Within r2SCAN, Dy4S4Te3 [C2/m] is found to have an enthalpy of formation of -1.99 eV atom⁻¹.

Within r2SCAN+rVV10, Cl3LiTl2 [Cmcm] is found to have an enthalpy of formation of -1.50 eV atom⁻¹.

boron thiophosphate [I222] was studied in r2SCAN+rVV10, where its enthalpy of formation equals -0.35 eV atom⁻¹.

Ba(OH)Br·2H2O [P4/nmm] was studied in r2SCAN+rVV10, where its enthalpy of formation equals -1.56 eV atom⁻¹.